DFT results

Q: What does r2SCAN+rVV10//rev-vdW-DF2 give for the reaction Ru(Me-amd)2(CO)2* → Ru(CH3NC(CH3)NCH2)(Me-amd)(CO)2* + H* on Ru(0001) precovered with 10.1 H per nm² (1.59 nm² cell, Me-amd: N,N'-dimethylacetamidinate) (remark: the same calculation in rev-vdW-DF2 missed its lab check on clean surfaces' barriers; the search may have missed a lower arrangement of the layer; any barrier to entering the layer is left out)?
A: The energy of the transition state relative to the gas-phase reactant is -2.73 eV.

Q: What does HISS give for P on In's site near the interface of Al2O3 on In-terminated InP(001) (0.9 Å into the InP from interface 1, the upper cation-terminated (001) face of InP against Al2O3, at a site bonded to 3 O + 2 P, Fermi level at the VBM of InP, against black P and tetragonal In) (remark: one site in one model; a charge may be bound only by the small cell; a hybrid's energy for a metal is a doubtful reference; not checked against measurements)?
A: The formation energy (charge -2) is 6.06 eV.

Task: estimate the PBE0-D3(BJ)//ωB97X-D3(BJ) result for the gas-phase EI fragmentation Al(SH) + e⁻ → [SH]⁺ + Al + 2e⁻ (remark: not checked against measurements).
Answer: thermochemical threshold energy at 0 K 14.18 eV

Task: estimate the RPBE//rev-vdW-DF2 result for decomposition of adsorbed CH$_{3}$C(CH$_{2}$)(CH$_{3}$)N to adsorbed CH$_{3}$C(CH$_{3}$)N and adsorbed CH$_{2}$ on the W(110) surface (remark: not checked against measurements).
Answer: reaction energy (each species adsorbed separately) -0.37 eV

Task: estimate the harmonic transition-state theory on optB88-vdW//rev-vdW-DF2 result for AlBrI$_{3}$_ads → AlI$_{3}$_ads + Br_ads on aluminum-terminated Al$_{3}$Ta(110) (remark: the same calculation in rev-vdW-DF2 missed its lab check on barriers).
Answer: log10 of the backward rate constant in s⁻¹ (300 °C, per site at unit coverages) 6.2

Task: estimate the ωB97M-V//ωB97X-D3(BJ) result for the gas-phase dissociation GaCl2(SMe)⁻ → GaCl2⁻ + SMe (remark: not checked against measurements).
Answer: dissociation energy at 0 K 1.62 eV

Task: estimate the RPBE ΔSCF on r2SCAN+rVV10 geometries result for a surface Ti atom (bonded to 5 N, and to N of the adsorbate; 0.1 Å above the adsorbate-free surface's top heavy atom) beside the adsorbed product of the step HfCp(NMe2)3 → Hf(C5H5)(NMe2)2* + NMe2* on bare TiN(100) (coverage 0.86 per nm²) (remark: its lab check passed, but had no case like this; the program warned about the relaxation's electronic state; the product may have lower forms).
Answer: core-level Ti 2p3/2 binding-energy shift (relative to the substrate's own line) 0.41 eV

Q: What does r2SCAN with semicore states give for an O atom (bonded to 3 In and 1 Zn at 2.01 to 2.23 Å) in amorphous phase of In-Ga-Zn-O with 2:1:3 cation stoichiometry (defect-free, quenched sample 1) (remark: such values missed their lab check; a learned potential made the glass)?
A: The quadrupole coupling C_Q of ¹⁷O is -1.00 MHz.

Task: estimate the HSE06-D3(BJ)//r2SCAN+rVV10 with a ωB97M-V cluster correction result for the reaction GeH4(g) + H* → GeH3* + H2(g) (exchange with a surface group; the two bonds swap partners) at a surface Si atom on Si(001)-(2×1):H at an in-plane strain of +3.0% (2.51 nm² cell) (remark: not checked against measurements).
Answer: adsorption energy before reaction (negative if bound) -0.29 eV, reaction energy (from the separated reactants to the separated products) -0.25 eV, reaction energy (from the separated reactants to the adsorbed products, before desorption) -0.27 eV and desorption energy of the gaseous product 0.02 eV

Task: estimate the r2SCAN on rescaled PBEsol geometries result for a free-standing 0.66 nm diameter [110] nanowire of cobalt aluminide (CoAl) in Pm-3m (12 atoms per repeat, as Al6Co6).
Answer: density of states at the Fermi level 0.429 states/(eV atom)

Task: estimate the harmonic transition-state theory on rev-vdW-DF2 result for the reaction Al(N(CH3)2)F* → Al(N(CH3)2)* + F* on Al/Rh-terminated RhAl(110) (remark: this method missed its lab check on barriers).
Answer: log10 of the forward rate constant in s⁻¹ (200 °C) 2.0, log10 of the forward rate constant in s⁻¹ (300 °C) 4.0, log10 of the forward rate constant in s⁻¹ (400 °C) 5.5 and log10 of the backward rate constant in s⁻¹ (300 °C, per site at unit coverages) 11.3

Q: What does rev-vdW-DF2//r2SCAN+rVV10 give for the reaction SiH3CH3(g) → SiH2CH3* + H* (dissociative adsorption; SiH2CH3 goes to the P atom and H to the Si atom) at the two atoms of one dimer (bare Si and bare P) on clean Si(001)-(2×1) surface (2.36 nm² cell) (remark: not checked against measurements)?
A: The adsorption energy before reaction (negative if bound) is -0.31 eV and the reaction energy (from the separated reactants to the product) is -1.58 eV.

Q: What does HSE06-D3(BJ) on r2SCAN+rVV10 geometries give for one Ar atom on free-standing pristine monolayer 1H-MoS2 (remark: r2SCAN+rVV10 missed its lab check on the few such cases measured)?
A: The adsorption energy (in its physisorption well, negative if bound) is -0.131 eV.

Q: What does DFT-r2SCAN give for a near-interface Si dangling bond with two O and one Si back-bonds at SiO$_{2}$ on Si(001) (model 2) (0.9 Å into the amorphous SiO2 from interface 1, total charge -1, reaction: Si-H + H in a bond of the channel → bare Si + H2) (remark: one path at one site in one model; the bonds that change differ from those named; an end point may not be fully relaxed; the same calculation in HSE06 missed its lab check)?
A: The energy of the initial state relative to the neutral dangling bond alone, H2 in the gas and an electron at the conduction edge of Si is 0.11 eV, the energy of the transition state relative to the neutral dangling bond alone, H2 in the gas and an electron at the conduction edge of Si is 1.25 eV and the energy of the final state relative to the neutral dangling bond alone, H2 in the gas and an electron at the conduction edge of Si is 0.99 eV.

Task: estimate the DFT-r2SCAN result for gallium-site antimony ($\mathrm{Sb_{Ga}}$) in zinc blende gallium arsenide in F-43m (charge +2).
Answer: distance from Sb to As (the 4 nearest As) 2.62 Å and stretching force constant between Sb and As (the 4 nearest As) 6.1 eV/Å²

Task: estimate the LAK on r2SCAN geometries result for a Ga atom (bonded to 4 O; 3.92 Å from the defect) at an O vacancy (charge 0; the missing O was bonded to 1 Ga and 2 Zn; nearest metals Zn at 1.5 Å, Ga at 1.7 Å, Zn at 1.9 Å, Zn at 3.2 Å and Zn at 3.5 Å) in a-InGaZnO$_{4}$ (cooling rate 3 K/ps) (remark: such values missed their lab check; a learned potential made the glass).
Answer: quadrupole coupling C_Q of ⁷¹Ga -14.1 MHz

Q: What does HSE06 on r2SCAN+rVV10 geometries give for Hf$_{0.5}$Zr$_{0.5}$O$_{2}$ (polar orthorhombic Pca2₁) doped with Ca on 3.12% of the cation sublattice and charge-balanced by vacancies on 1.56% of O sites ((001) film at 0% biaxial strain, one quasi-random Zr16Hf15CaO63 cell, uniform polarization reversal with oxygen crossing the cation planes, through Pbcm) (remark: not checked against measurements)?
A: The switching barrier is 181.4 meV per formula unit.

Q: What does optB88-vdW//r2SCAN+rVV10 give for H2 adsorbed on methylated amorphous SiO2 (a model of SiOCH), with 2.8 Si-CH3 and 1.4 OH per nm², carrying the product of O-H* + RuCp2 → O-Ru(C5H5)* + CpH (1.45 nm² cell) (remark: not checked against measurements; one patch of a glass that a learned potential made; the slab may have a lower form)?
A: The molecular adsorption energy (negative if bound) is -0.35 eV.

Task: estimate the r2SCAN ΔSCF on r2SCAN+rVV10 geometries result for a C atom (in C9H17HfN2O3; bonded to H, O and 2 C; one of 2 alike) of the adsorbed product of the step O-Hf(C5H5)(NMe2)2* + O3 → O-Hf(NMe2)2(C5H5O3)* (earlier: HfCp(NMe2)3 binds at O-H and loses NMe2 as HNMe2) on hydroxylated monoclinic HfO$_{2}$(-111) surface (2.3 terminal OH/nm², 2.3 bridging OH/nm²) (coverage 0.76 per nm²) (remark: not checked against measurements; the product may have lower forms).
Answer: core-level C 1s binding-energy shift (relative to C bonded to H, 2 C and Hf in gaseous HfCp(NMe2)3) 1.52 eV, initial-state part of the C 1s shift (relative to C bonded to H, 2 C and Hf in gaseous HfCp(NMe2)3) 1.99 eV and final-state (screening) part of the C 1s shift (relative to C bonded to H, 2 C and Hf in gaseous HfCp(NMe2)3) -0.47 eV

Q: What does ωB97M-V/SMD//B3LYP-D4 give for the second transition state (TS2) in the mechanism by which H$_{2}$SO$_{4}$ cleaves the Si–O bond of Si(OSiH$_{3}$)F$_{2}$-OSiH$_{3}$ (a cluster representing SiO$_{2}$) in water (3 further explicit waters, etchant at 1 mol/L, its parts already together, associative path; at this point: H transfer)?
A: The Si-O Wiberg bond order (bond to the leaving group) is 0.49, the intrinsic atomic orbital charge on the central Si is 1.97 e and the intrinsic atomic orbital charge on the leaving O is -0.91 e.

Task: estimate the HISS result for interstitial-type O defect near the boundary of non-crystalline Al$_{2}$O$_{3}$ on non-crystalline InGaZnO$_{4}$ (0.5 Å into the amorphous InGaZnO4 from interface 1, bonded to 1 O at charge +2, bonded to 2 Ga + 1 Zn at charge -2) (remark: one site in one model; the same calculation in HSE06 missed its lab check).
Answer: transition level above valence band of amorphous InGaZnO4 (+2/+1) 1.49 eV and transition level above valence band of amorphous InGaZnO4 (+1/0) 1.68 eV

Task: estimate the B3LYP-D4/C-PCM result for the fourth transition state in the aqueous cleavage of the Si-O bond of Si(OH)2F-OSi(OH)3 (a cluster model of SiO2) by water (helped by H2PO4⁻) (3 further explicit waters, etchant at 1 mol/L, associative path; at this point: Si-O breaks).
Answer: Si-O distance (bond to the leaving group) 2.137 Å and magnitude of the imaginary frequency 63 cm-1

Q: What does HISS give for a hafnium-site vacancy ($\mathrm{V_{Hf}}$) in hafnon (hafnium silicate) (net spin 1 μB at charge -1 and 0 μB at charge -2) (remark: one charge is never the lowest (negative U); such values missed their lab check)?
A: The emission width at 0 K (electron capture at charge -1) is 0.66 eV.

Task: estimate the transition-state theory on r2SCAN+rVV10 result for the reaction Ru(EtCp)2 → C14H17Ru* + H* (by C-H scission, and then H2O leaves to the gas, taking the surface's OH with it; Ru(EtCp)2 = bis(ethylcyclopentadienyl)ruthenium) on OH-covered wurtzite CoO(0001) (5.7 bridging OH/nm²) as a model for the native oxide on Co (1.40 nm² cell, gas at 10 Pa) (remark: not checked against measurements; other bonds change too).
Answer: Arrhenius activation energy of desorption of the gaseous product (250 °C) 1.29 eV, log10 of the prefactor of desorption of the gaseous product in s⁻¹ (250 °C) 17.4 and log10 of the rate constant of desorption of the gaseous product in s⁻¹ (250 °C) 5.0

Task: estimate the PBEsol on r2SCAN geometries result for the half-slipped configuration for 1/6[11-2] slip on (111) in a random fcc Cu$_{0.833}$Ga$_{0.167}$ alloy (without segregation) (remark: not checked against measurements).
Answer: generalized stacking fault energy 133 mJ/m²

Q: What does dielectric-dependent range-separated hybrid r2SCAN give for substitutional Nb on the W site next to Se vacancy in freestanding 2H-WSe$_{2}$ monolayer (remark: a charge is only barely stable)?
A: The most stable charge with Fermi level in mid gap is -1 e, the highest stable charge is 1 e and the lowest stable charge is -1 e.

Q: What does HSE06 ΔSCF on r2SCAN geometries give for hafnium-site silicon neighboring an oxygen-site vacancy ($\mathrm{Si_{Hf}}$–$\mathrm{V_{O}}$) in HZO (HfZrO$_{4}$) in Pc (polar orthorhombic phase, Hf and Zr in alternate (001) planes, charge +2, on the O site with 2 Hf at 2.04 to 2.14 Å and 1 Zr at 2.17 Å, atom: Si with 4 O at 1.66 to 1.70 Å, part of the defect) (remark: such values missed their lab check; the frozen core may make Si's shifts 10 to 20% too large)?
A: The core-level Si 2p binding-energy shift (relative to Si on Hf's site at charge 0) is -0.04 eV.

Task: estimate the r2SCAN ΔSCF result for a Ga atom (neighbours O at 1.84, 1.86 and 1.88 Å; H at 1.72 and 1.91 Å; nearest metal In at 3.02 Å; 1.72 Å from the defect) at an O vacancy holding two H (charge 0; as two H on metals; the missing O was bonded to 2 In and 2 Ga; nearest metals Ga at 1.7 Å, Ga at 2.2 Å, In at 2.4 Å, In at 2.4 Å and Zn at 3.6 Å) in amorphous phase of In-Ga-Zn-O with 4:2:3 cation stoichiometry (remark: not checked against measurements; a learned potential made the glass).
Answer: core-level Ga 2p binding-energy shift (relative to its element's mean in the defect-free film) 0.17 eV

Q: What does RPA@PBEsol//r2SCAN+rVV10 give for MeNH2 adsorbed on bare Mo(110) (coverage 0.89 per nm², intact) (remark: not checked against measurements)?
A: The adsorption energy (negative if bound) is -1.20 eV.

Task: estimate the scalar-relativistic r2SCAN result for the isolated neutral Zn–Tc diatomic system (lowest electronic state found, spin-unrestricted).
Answer: expectation value of S² (2.2 Å apart) 8.82 and expectation value of S² (2.4 Å apart) 8.83

Q: What does B2GP-PLYP-D3(BJ)//ωB97X-D3(BJ) give for the gas-phase ion-pair formation e⁻ + VO(OiPr)2 → VO(OiPr)⁻ + OiPr⁺ (rearranged) + e⁻ (remark: not checked against measurements)?
A: The thermochemical threshold energy at 0 K is 9.06 eV.

Task: estimate the ωB97X-D3(BJ) result for the gas-phase oxidative addition Rh(C2H4)(acac) + SiH2Cl2 → RhH(SiHCl2)(C2H4)(acac) (acac: acetylacetonate).
Answer: Hirshfeld charge on the Rh in the first reactant 0.33 e, Si-H distance (reacting bond in the second reactant) 1.47 Å, Si-H Mayer bond order (reacting bond in the second reactant) 0.94 and Hirshfeld charge on the Si in the second reactant 0.35 e